Simulation summary

Hf3ZrN4Cl4 in Cm was studied in optB88-vdW, where its orientationally averaged effective hole mass (harmonic average) equals 0.982 m_e.
La2 O1 S1 Se1 in Pmn21, No. 31 was studied in GGA-PBEsol, where its orientationally averaged effective hole mass (harmonic average) equals 0.978 m_e and its excess enthalpy over a mechanical mixture of Pnma La2OS2 and Pnma La2OSe2 equals -5.368 meV/atom.
Within GGA-PBE, Se1 Te3 W2 in Pmm2, No. 25 (remark: doubtful) is found to have an orientationally averaged effective hole mass (harmonic average) of 0.555 m_e.
Within LDA, Cs2 H6 O6 Sn1 in R-3, No. 148 is found to have an orientationally averaged effective hole mass (harmonic average) of 2.918 m_e.
InAlGa2O6 in R3 was studied in GGA-PBE (remark: doubtful), where its orientationally averaged effective hole mass (harmonic average) equals 1.661 m_e.
Cl4 Nb1 in C2/m, No. 12 was studied in LDA (remark: doubtful), where its orientationally averaged effective hole mass (harmonic average) equals 7.620 m_e.
Within GGA-PBE, In2 N3 Y1 in Cmcm, No. 63 is found to have an orientationally averaged effective hole mass (harmonic average) of 0.671 m_e.
Ge2 S5 Sb1 Sc1 in P3m1, No. 156 was studied in LDA, where its orientationally averaged effective hole mass (harmonic average) equals 0.506 m_e.
Within PBE+D3(BJ), a sheet of Ga2 S1 Se1 in Cm, No. 8 (1 layer) (remark: doubtful) is found to have an orientationally averaged effective hole mass (harmonic average) of 2.857 m_e.
Within PBE+D3(BJ), a sheet of S3 Sb2 in R-3m, No. 166 (3 layers) is found to have an orientationally averaged effective hole mass (harmonic average) of 1.913 m_e.
Within mBJ, GaAl5SbAs5 in Pm is found to have an orientationally averaged effective hole mass (harmonic average) of 0.317 m_e.
Ga2Al2SbAs3 in Fmm2 was studied in GGA-PBE, where its orientationally averaged effective hole mass (harmonic average) equals 0.112 m_e, its Hill shear modulus equals 36.74 GPa, its E_Hill equals 91.26 GPa, its maximum phonon frequency at Γ (simulation cell) equals 346.3 cm^-1 and its excess enthalpy over a mechanical mixture of P-4m2 GaAlAs2 and P-4m2 GaAlSb2 equals 17.98 meV/atom.
Ba1 F8 Pb1 Sn2 in C2/m, No. 12 was studied in rev-vdW-DF2, where its orientationally averaged effective hole mass (harmonic average) equals 2.656 m_e.
Mg8 S1 Se4 Te3 in R-3m, No. 166 was studied in mBJ, where its orientationally averaged effective hole mass (harmonic average) equals 0.400 m_e.
Cl6 Cs1 Pd1 Rb1 in F-43m, No. 216 was studied in WC (remark: doubtful), where its orientationally averaged effective hole mass (harmonic average) equals 1.710 m_e.
Within PBE+D3(BJ), a sheet of 1T-HfS2 in P-3m1, No. 164 (1 layer) is found to have an orientationally averaged effective hole mass (harmonic average) of 0.254 m_e.